Computed values

[r2SCAN] amorphous InGaZnO4, O atom (bonded to 3 In at 2.06 to 2.13 Å), defect-free, quenched sample 4 (remark: such values missed their lab check; a learned potential made the glass): NQCC C_Q for ¹⁷O = 4.75 MHz, EFG asymmetry parameter η = 0.41